DFT-r2SCAN gives ZrTi2CuN [#123] a lightness in the CIE L*a*b* color space of 76, a color coordinate a* of 4, a yellowness (b*) of -3 and a chroma in the CIE L*a*b* colour space of 5.
DFT-r2SCAN gives Mg5AgAu3 [P63/mcm] a lightness in the CIE L*a*b* color space of 93, a color coordinate a* of 1, a yellowness (b*) of 5 and a chroma in the CIE L*a*b* colour space of 5.
DFT-r2SCAN gives YGeSe [#129] a lightness in the CIE L*a*b* color space of 75, a color coordinate a* of 0.00, a yellowness (b*) of 26 and a chroma in the CIE L*a*b* colour space of 26.
DFT-r2SCAN gives PdPt7Ge2Bi2 [#139] a lightness in the CIE L*a*b* color space of 85, a color coordinate a* of 0.00, a yellowness (b*) of 4 and a chroma in the CIE L*a*b* colour space of 4.
DFT-r2SCAN predicts that Zr7Ru3 [#186] has a lightness in the CIE L*a*b* color space of 82, a color coordinate a* of -2, a yellowness (b*) of 1 and a chroma in the CIE L*a*b* colour space of 2.
DFT-r2SCAN gives YPt4Zn8 [#139] a lightness in the CIE L*a*b* color space of 83, a color coordinate a* of 0.00, a yellowness (b*) of 16 and a chroma in the CIE L*a*b* colour space of 16.
DFT-r2SCAN gives LaCu2Al9 [#141] a lightness in the CIE L*a*b* color space of 90, a color coordinate a* of 1, a yellowness (b*) of 5 and a chroma in the CIE L*a*b* colour space of 5.
DFT-r2SCAN predicts that LaCu11Ga [#12] has a lightness in the CIE L*a*b* color space of 83, a color coordinate a* of 5, a yellowness (b*) of 6 and a chroma in the CIE L*a*b* colour space of 8.
DFT-r2SCAN predicts that CaPdGe [Pnma] has a lightness in the CIE L*a*b* color space of 71, a color coordinate a* of 21, a yellowness (b*) of 4 and a chroma in the CIE L*a*b* colour space of 21.
DFT-r2SCAN gives YGa6Al [P4/mmm] a lightness in the CIE L*a*b* color space of 93, a color coordinate a* of 0.00, a yellowness (b*) of 0.00 and a chroma in the CIE L*a*b* colour space of 1.
r2SCAN+rVV10 predicts that LaEu2SnN [#123] has a lightness in the CIE L*a*b* color space of 69, a color coordinate a* of 2, a yellowness (b*) of -1 and a chroma in the CIE L*a*b* colour space of 3.
DFT-r2SCAN gives Y3Ir2Ga9 [#71] a lightness in the CIE L*a*b* color space of 80, a color coordinate a* of 3, a yellowness (b*) of 2 and a chroma in the CIE L*a*b* colour space of 4.
r2SCAN+rVV10 gives In3Se4 [#12] a lightness in the CIE L*a*b* color space of 64, a color coordinate a* of -4, a yellowness (b*) of 1 and a chroma in the CIE L*a*b* colour space of 4.
DFT-r2SCAN gives HfNiCuZn [#216] a lightness in the CIE L*a*b* color space of 76, a color coordinate a* of -2, a yellowness (b*) of 20 and a chroma in the CIE L*a*b* colour space of 20.
DFT-r2SCAN gives CaSc3Ag4 [#123] a lightness in the CIE L*a*b* color space of 72, a color coordinate a* of 3, a yellowness (b*) of 8 and a chroma in the CIE L*a*b* colour space of 9.
DFT-r2SCAN predicts that Ca4Ir7As6 [Im-3m] has a lightness in the CIE L*a*b* color space of 74, a color coordinate a* of 6, a yellowness (b*) of -2 and a chroma in the CIE L*a*b* colour space of 7.
r2SCAN+rVV10 predicts that Sr2ZnAs [#38] has a lightness in the CIE L*a*b* color space of 70, a color coordinate a* of -4, a yellowness (b*) of 7 and a chroma in the CIE L*a*b* colour space of 8.
DFT-r2SCAN predicts that ScGa [#221] has a lightness in the CIE L*a*b* color space of 81, a color coordinate a* of 1, a yellowness (b*) of 1 and a chroma in the CIE L*a*b* colour space of 1.
DFT-r2SCAN predicts that Sc2ZrRu5Si2 [#127] has a lightness in the CIE L*a*b* color space of 76, a color coordinate a* of -1, a yellowness (b*) of -2 and a chroma in the CIE L*a*b* colour space of 2.
r2SCAN+rVV10 gives TiTa2S6 [#12] a lightness in the CIE L*a*b* color space of 69, a color coordinate a* of -3, a yellowness (b*) of 21 and a chroma in the CIE L*a*b* colour space of 22.
DFT-r2SCAN gives BaInSi [#194] a lightness in the CIE L*a*b* color space of 71, a color coordinate a* of 2, a yellowness (b*) of 0.00 and a chroma in the CIE L*a*b* colour space of 2.
r2SCAN+rVV10 gives La2Tc2Br [P63/mmc] a lightness in the CIE L*a*b* color space of 72, a color coordinate a* of 3, a yellowness (b*) of 1 and a chroma in the CIE L*a*b* colour space of 4.
DFT-r2SCAN predicts that Y3Ni8In [#160] has a lightness in the CIE L*a*b* color space of 80, a color coordinate a* of 1, a yellowness (b*) of 5 and a chroma in the CIE L*a*b* colour space of 5.
DFT-r2SCAN predicts that Nb2Ni4Zn3 [P-3m1] has a lightness in the CIE L*a*b* color space of 78, a color coordinate a* of 2, a yellowness (b*) of -2 and a chroma in the CIE L*a*b* colour space of 2.